crystal & space group & case & theory & surface energy [J/m2] \\
\hline
(10-11)-oriented Y2BiSb surface & R-3m & top layer half a layer of Sb, then Y & r2SCAN+rVV10 & 1.2 \\
CsYP2O7 (cesium yttrium diphosphate) & P2_1/c & (110) surface plane, top layer O, then CsO and Cs & r2SCAN & 0.5 \\
(011)-oriented C5H10N7NaO2 surface & P-1 & top layer H (out of NaC3H2N), then H (out of CH2), H (out of HN), CO (out of CNO), N, H, N (out of CNO), N (out of HN), CH (out of CH2), NaC3HN (out of NaC3H2N) and HN & r2SCAN+rVV10 & 0.2 \\
(11-20)-oriented Ag7ZnF12 surface & R-3 & top layer F, then Ag & r2SCAN & 0.3 \\
(101)-oriented ZnGa2SiAs4 surface & I-42m & top layer half a layer of Zn, then As & r2SCAN & 0.9 \\
(101)-oriented Ca2Pt2Cd surface & Immm & top layer half a layer of Cd, then Ca & r2SCAN & 1.0 \\
TaH (tantalum monohydride) & Cccm & (110) surface plane, top layer half a layer of TaH2, then Ta & r2SCAN & 2.4 \\
Sr3V2O3S4 & P63 & (12-30) surface, ending in Sr (out of Sr2O) over O, S, O (out of OS), S (out of OS), VS, SrO (out of Sr2O) and S & r2SCAN & 0.6 \\
(102)-oriented CuTaS3 surface & Pnma & top layer S, then S & r2SCAN & 0.3 \\
(010)-oriented CsNa2BO3 surface & Pmmn & top layer Na, then CsBO3 & r2SCAN & 0.5 \\
(010)-oriented Ca4Ni3C5 surface & C2/m & top layer Ca4Ni3C5, then Ca4Ni3C5 & r2SCAN & 1.4 \\
(0001)-oriented C40 HfSn2 surface & - & top layer HfSn2, then HfSn2 & r2SCAN & 1.3 \\